Simulation summary

* SrMg2In6 in Immm, #71, V_In^0 (5-fold site), 36-atom cell, from the pure elements: hybrid DFT (HSE06) (remark: doubtful: it includes the strain energy of another functional's geometry) defect formation energy 0.69 eV
* ruthenium(III) bromide (RuBr3) in P6_3/mcm, #193, Cu_i^0, 24-atom cell, Ru-rich: hybrid DFT (HSE06) (remark: doubtful: it includes the strain energy of another functional's geometry) defect formation energy -0.47 eV
* CoNiGe in Pmc2_1, #26, V_Ge^0 (next to 3 Co and 7 Ni), 24-atom cell, from the pure elements: hybrid DFT (HSE06) (remark: doubtful: it includes the strain energy of another functional's geometry) defect formation energy -2.50 eV
* ScTl2BiSe4 in P2/m, #10, Bi_Tl^0 (site 1 of 2), 32-atom cell, from the pure elements: PET-OMat-S (machine-learned potential) defect formation energy 1.79 eV
* In8Te2Se3S3 in Pm, #6, V_In^0 (site 4 of 8), 32-atom cell, from the pure elements: MACE-MPA-0+D3(BJ) (machine-learned potential) defect formation energy 1.91 eV
* Ni8In2Bi in P4/mmm, #123, V_Ni^0 (site 3 of 3), 44-atom cell, from the pure elements: DFT (r2SCAN) defect formation energy 0.35 eV
* NbWS2Se2 in Cm, #8, V_S^0 (site 4 of 4), 24-atom cell, from the pure elements: PET-MAD-S 1.6 (machine-learned potential) (remark: doubtful: it includes the strain energy of another functional's geometry) defect formation energy 3.85 eV
* PtAu4Ag in Cmmm, #65, Au_Pt^0, 36-atom cell, from the pure elements: SOGGA (remark: doubtful: it includes the strain energy of another functional's geometry) defect formation energy -0.29 eV